- a-InGaZnO4 cooled at a rate of 3 × 10¹² K/s, Zn atom (with a share of the trapped electrons; neighbours O at 2.08, 2.09 and 2.12 Å; nearest metal Ga at 2.38 Å; 4.52 Å from the defect) at interstitial H (charge -1; as a hydroxyl; nearest metals Zn at 2.5 Å, Ga at 2.7 Å, Ga at 2.8 Å, Zn at 2.8 Å and In at 2.9 Å): HSE06 ΔSCF on r²SCAN geometries (remark: not checked against measurements; a learned potential made the glass; metals trap two of the electrons, and in HSE06 such forms are almost never as stable as charge +1; without the cell's charged background, about 0.2 eV higher per unit of positive charge) zinc 2p core-level binding energy minus its mean value in the film without defects 0.01 eV